Calculated properties

When Ga on Al's site next to La on Al's site in alpha-Al2O3 (R-3c) (charge +2, spin 1, about C1 symmetry, nucleus: O with 4 Al at 1.87 to 2.24 Å and 1 O at 2.11 Å, 7.3 Å from the atom with the most spin) is calculated with r2SCAN on HSE06 geometries (remark: in a test radical the isotropic part was over 25% off the all-electron value), the ¹⁷O isotropic hyperfine coupling constant is -39.2 MHz and the anisotropic part b of the ¹⁷O hyperfine interaction (A∥ = a_iso + 2b) is -40.5 MHz.
When Cl on O's site next to Mg on Zr's site in monoclinic ZrO2 (P21/c) (charge 0, spin 1/2, on the O site with 3 Zr at a mean 2.09 Å, about C1 symmetry, nucleus: O with 3 Zr at 2.05 to 2.13 Å, 2.69 Å from the atom with the most spin) is calculated with PBEsol on HSE06 geometries (remark: this charge is never the stable one), the ¹⁷O isotropic hyperfine coupling constant is -4.78 MHz, the anisotropic part b of the ¹⁷O hyperfine interaction (A∥ = a_iso + 2b) is -8.57 MHz, the ¹⁷O quadrupolar coupling constant CQ is -0.90 MHz and the spin density integrated over the atom's Voronoi cell is 0.054 electrons.
We ran DD-PBE0 on HSE06 geometries on a pair made of Hf-site Sn and O-site F in m-HfO2 (charge 0, spin 1/2, on the O site with 3 Hf at a mean 2.08 Å, about C1 symmetry, nucleus: O with 2 Hf at 2.04 to 2.06 Å and 1 Sn at 2.15 Å, 2.15 Å from the atom with the most spin) (remark: this charge is never the stable one) and found that its ¹⁷O isotropic hyperfine coupling constant is -34.9 MHz, its anisotropic part b of the ¹⁷O hyperfine interaction (A∥ = a_iso + 2b) is -8.89 MHz, its ¹⁷O quadrupolar coupling constant CQ is 1.39 MHz and its spin density integrated over the atom's Voronoi cell is 0.057 electrons.
When Al on Zr's site next to Ga on Hf's site in HfZrO4 (Pc) (polar orthorhombic phase, Hf and Zr in alternate (001) planes, charge -1, spin 1/2, about C1 symmetry, nucleus: O with 2 Zr at 2.01 to 2.24 Å and 1 Hf at 2.13 Å, 2.63 Å from the atom with the most spin) is calculated with r2SCAN on HSE06 geometries (remark: this charge is never the stable one; in a test radical the isotropic part was over 25% off the all-electron value), the ¹⁷O isotropic hyperfine coupling constant is -15.4 MHz and the anisotropic part b of the ¹⁷O hyperfine interaction (A∥ = a_iso + 2b) is -12.3 MHz.